Calculated properties

With r²SCAN, we obtain for a neutral Ge vacancy in Nb2Mn3Ge (space group R-3m) (24-atom cell) an average DOS within approximately ±0.4 eV of the Fermi level of 0.920 states/eV per atom, a spin polarization P close to the Fermi level of -5.74 % and a largest local spin magnetic moment μ_spin of 2.741 μ_B.

Calculations on Sc4BBrCl4 (space group C2/m) with BEEF-vdW yield an average DOS within approximately ±0.4 eV of the Fermi level of 0.396 states/eV per atom.

Calculations on the neutral Al vacancy (site 2 of 3) in TiRu6Al5 (space group I4/mmm) (supercell of 24 atoms) with r²SCAN (remark: doubtful) yield an average DOS within approximately ±0.4 eV of the Fermi level of 0.804 states/eV per atom.

With r²SCAN, we obtain for Zn substituting for Ti in NiAs-type TiSe (space group P63/mmc) (1 in 18) an average DOS within approximately ±0.4 eV of the Fermi level of 0.721 states/eV per atom.